First-principles data

formula; symmetry; method; result; measured
CaSnBi2; P4/mmm; r2SCAN; "ρ 8.11 g/cm3; energy above the lowest-energy combination of other phases 102 meV per atom; cohesion energy 2.84 eV/atom; density of states at the Fermi energy 0.49 per eV per atom"; -
OsBaCl6; R-3m; r2SCAN+rVV10; "ρ 4.44 g/cm3; energy above the lowest-energy combination of other phases 18 meV per atom; cohesion energy 3.85 eV/atom"; -
KHf3N4; R3m; r2SCAN; "ρ 9.78 g/cm3; cohesion energy 6.48 eV/atom; density of states at the Fermi energy 0.161 per eV per atom"; -
Ti3ZnLi2O8; R3m; r2SCAN; "ρ 4.02 g/cm3; energy above the lowest-energy combination of other phases 38 meV per atom; cohesion energy 5.83 eV/atom"; Ti3ZnLi2O8 (ordered spinel, P4332): density 3.97 g/cm³ (X-ray density)
1T-titanium disulphide; P-3m1; vdW-DF3-opt2; "ρ 3.34 g/cm3; density of states at the Fermi energy 0.15 per eV per atom"; density 3.22 g/cm³ (hexagonal)
ZnLi2O2; P-4m2; r2SCAN+D4; "ρ 3.96 g/cm3; energy above the lowest-energy combination of other phases 89 meV per atom"; -
AlRb2H5; P4/mmm; r2SCAN; "ρ 2.43 g/cm3; energy above the lowest-energy combination of other phases -6 meV per atom; cohesion energy 2.41 eV/atom"; -
BeRhCaSi2; P4/nmm; PBE; "ρ 4.34 g/cm3; energy above the lowest-energy combination of other phases 56 meV per atom; cohesion energy 4.66 eV/atom; density of states at the Fermi energy 0.33 per eV per atom"; -
Sn2AsI2; P-3m1; r2SCAN+rVV10; "ρ 5.84 g/cm3; energy above the lowest-energy combination of other phases 78 meV per atom; cohesion energy 2.85 eV/atom; density of states at the Fermi energy 0.47 per eV per atom"; -
Cs2NiI4; P4/mmm; r2SCAN+rVV10; "ρ 4.07 g/cm3; energy above the lowest-energy combination of other phases 150 meV per atom; cohesion energy 2.78 eV/atom"; -
scheelite-type Mo2LaNaO8; I-4; r2SCAN; "ρ 4.83 g/cm3; energy above the lowest-energy combination of other phases -35 meV per atom; cohesion energy 5.88 eV/atom"; Mo2LaNaO8 (scheelite, I41/a): density 4.79 g/cm³ (single crystal)
Al2Pt3Sr; P6/mmm; r2SCAN; "ρ 11.03 g/cm3; energy above the lowest-energy combination of other phases -37 meV per atom; cohesion energy 5.44 eV/atom; density of states at the Fermi energy 0.22 per eV per atom"; -
HfGeS; P4/nmm; r2SCAN; "ρ 9.02 g/cm3; energy above the lowest-energy combination of other phases -42 meV per atom; cohesion energy 5.58 eV/atom; density of states at the Fermi energy 0.13 per eV per atom"; density 9.09 g/cm³ (tetragonal, X-ray density)
Pt2KN; P4/mmm; r2SCAN; "ρ 8.28 g/cm3; cohesion energy 4.14 eV/atom; density of states at the Fermi energy 0.652 per eV per atom"; -
AuPt3Li4H4; P4/mmm; vdW-DF-cx; "ρ 11.36 g/cm3; density of states at the Fermi energy 0.194 per eV per atom"; -
SnRe3As3P3; Fmm2; r2SCAN+rVV10; "ρ 10.17 g/cm3; energy above the lowest-energy combination of other phases 65 meV per atom; cohesion energy 4.94 eV/atom"; -